We ran r2SCAN+rVV10 on the body-centered cubic Li(110)/orthorhombic ZrGe2(021) interface and found that its work of separation W_sep is 1.81 J/m^2, its shortest interfacial contact distance is 2.51 angstrom and its contact potential difference Φ(film) − Φ(substrate) is -1.55 eV. We ran r2SCAN+rVV10 on the cubic YSe(100)/body-centered cubic Mo(100) interface and found that its work of separation W_sep is 2.02 J/m^2, its shortest interfacial contact distance is 2.58 angstrom and its contact potential difference Φ(film) − Φ(substrate) is -1.16 eV. We ran r2SCAN+rVV10 on the cubic CdTe(100)/tetragonal RbAlF4(100) interface and found that its work of separation W_sep is 0.328 J/m^2, its shortest interfacial contact distance is 2.42 angstrom and its potential step due to the interface dipole is 1.39 eV. When the NaCl-type LaBi(100)/cubic RuGe(100) interface is calculated with r2SCAN+rVV10 (remark: this method failed a lab check: work of separation), the work of separation W_sep is 2.01 J/m^2. We ran r2SCAN+rVV10 on the orthorhombic YF3(010)/cubic CdSe(110) interface and found that its work of separation W_sep is 0.375 J/m^2, its shortest interfacial contact distance is 2.53 angstrom and its potential step due to the interface dipole is 0.0229 eV. When the monoclinic Ni5Ge3(100)/cubic BP(110) interface, fit 4 is calculated with r2SCAN+rVV10 (remark: this method failed a lab check: work of separation), the work of separation W_sep is 2.47 J/m^2. We ran r2SCAN+rVV10 on the tetragonal Ag2BaGeS4(001)/cubic NaF(100) interface and found that its work of separation W_sep is 0.219 J/m^2, its shortest interfacial contact distance is 2.81 angstrom and its potential step due to the interface dipole is 0.329 eV. We ran r2SCAN+rVV10 on CuPd(110)/corundum-type Al2O3(01−12) (remark: this method failed a lab check: a work of adhesion's change between two substrates) and found that its work of separation W_sep is 1.31 J/m^2, its work of adhesion (capped at twice the metal surface energy) is 1.31 J/m^2 and its Young–Dupré contact angle is 109 degrees. We ran r2SCAN+rVV10 on the α-Ga(001)/α-Al(111) interface and found that its work of separation W_sep is 1.46 J/m^2, its shortest interfacial contact distance is 2.57 angstrom and its contact potential difference Φ(film) − Φ(substrate) is 0.110 eV. When Pnma PdSi(011) on Fm-3m Cu(100), fit 3 is calculated with r2SCAN+rVV10, the work of separation W_sep is 2.85 J/m^2, the shortest interfacial contact distance is 2.17 angstrom and the contact potential difference Φ(film) − Φ(substrate) is 0.266 eV. We ran r2SCAN+rVV10 on the hexagonal PtSb(10-11)/rhombohedral Bi(0001) interface and found that its work of separation W_sep is 1.10 J/m^2, its shortest interfacial contact distance is 2.79 angstrom and its contact potential difference Φ(film) − Φ(substrate) is 0.884 eV. We ran r2SCAN+rVV10 on the cubic Si(110)/rhombohedral LaAlO3(10-14) interface and found that its work of separation W_sep is 2.07 J/m^2, its shortest interfacial contact distance is 1.75 angstrom and its potential step due to the interface dipole is 2.46 eV. We ran r2SCAN+rVV10 on the tetragonal InGaP2(112) [zincblende (110)]/hexagonal WSe2(0001) interface and found that its work of separation W_sep is 0.268 J/m^2, its shortest interfacial contact distance is 3.42 angstrom and its potential step due to the interface dipole is 0.116 eV. When the scheelite-type SrZnF4(001)/tetragonal Ca2ZnN2(001) interface is calculated with r2SCAN+rVV10, the work of separation W_sep is 1.02 J/m^2, the shortest interfacial contact distance is 1.93 angstrom and the potential step due to the interface dipole is 0.825 eV. We ran r2SCAN+rVV10 on the rhombohedral Al2O3(0001)/triclinic In4Sn3O12(001) interface and found that its work of separation W_sep is 1.90 J/m^2, its shortest interfacial contact distance is 1.77 angstrom and its potential step due to the interface dipole is 0.466 eV. We ran r2SCAN+rVV10 on Fm-3m Na2Te(110) on Pnma CaTiO3(010) and found that its work of separation W_sep is 0.706 J/m^2, its shortest interfacial contact distance is 2.31 angstrom and its potential step due to the interface dipole is -0.0405 eV.